{"compound": "SiC", "space_group": "P63mc", "system": "single Shockley stacking fault (4,2) on (0001), 6H polytype, Zhdanov numbers counted towards the Si face, under 2% compressive biaxial strain in the plane", "method": "PBEsol on r2SCAN geometries", "fault-induced potential step ΔV (electron potential energy), crossing towards the cation face [eV]": 0.000}